Calculated properties

Within rSCAN, NbS in P-6m2 is found to have a density of states within about 0.2 eV of the Fermi level of 0.607 states/eV per atom and a mean Fermi velocity of 5.731 10⁵ m/s.
Within r2SCAN, Co4 Mo1 Rh1 Ru1 Ta1 in Amm2, No. 38 (-3% uniaxial strain along [100]) is found to have a lattice constant a of 4.053 Å, a lattice constant b of 5.300 Å, a lattice constant c of 9.107 Å, a density of 12.17 g/cm³, a mean distance to the nearest neighbour of 2.503 Å and a shortest distance from Mo to its first shell of neighbours of 2.525 Å.
Within PET-OMAD-S+D3(BJ) (machine-learned potential), Ag2GeSTe2 in Cmc21 (+0.8% uniaxial strain along [100]) is found to have a volume of 26 Å³ per atom.
Within MACE-MPA-0 (machine-learned potential), rock-salt indium monotelluride is found to have a shear modulus (Hill average) of 14.99 GPa, a Young's modulus (Hill average) of 39.46 GPa, an elastic constant C11 of 66.46 GPa, an elastic constant C12 of 20.54 GPa, an elastic constant C44 of 11.19 GPa and a Poisson's ratio (Hill average) of 0.317.
Within PBEsol+U, ZnH12TeO9 in R3 (at 3 GPa) (remark: doubtful) is found to have a hole mass (harmonic mean over directions) of 3.037 m_e.
Within OFR2, RuIrO4 in Cmmm (+3% uniaxial strain along [010]) is found to have a density of states within about 0.2 eV of the Fermi level of 0.485 states/eV per atom, an energy relative to the unstrained cell of 11.89 meV/atom and a uniaxial stress, positive in tension of 12.03 GPa.
Within MACE-MPA-0 (machine-learned potential), Cd1 Cu1 Ga1 Pt1 in F-43m, No. 216 is found to have a lowest optical phonon at the zone centre (negative if imaginary) of 73.37 cm⁻¹.
Within BLYP, MgTe (magnesium telluride) in F-43m, No. 216 (+0.5% biaxial strain in the (110) plane) is found to have an energy relative to the unstrained cell of 0.393 meV/atom and a mean in-plane stress, positive in tension of 0.324 GPa.
Within r2SCAN, chalcopyrite zinc germanium phosphide (+2% uniaxial strain along [110]) is found to have an energy relative to the unstrained cell of 3.303 meV/atom and a uniaxial stress, positive in tension of 2.669 GPa.
Within r2SCAN, Cu1 Hf1 Ru2 in P4/mmm, No. 123 is found to have a density of 12.66 g/cm³, a mean distance to the nearest neighbour of 2.726 Å, a lattice constant a of 3.923 Å, a lattice constant c of 3.786 Å and a mean distance from the Ru site to its 12 nearest neighbours of 2.742 Å.
Within PBEsol, MnH2 (manganese dihydride) in I4/mmm, No. 139 (at 15 GPa) (remark: not the ground state) is found to have a volume of 5 Å³ per atom.
Within PBEsol, Fe1 Ni3 Ti4 in P4/mmm, No. 123 is found to have a formation energy of -0.4 eV per atom.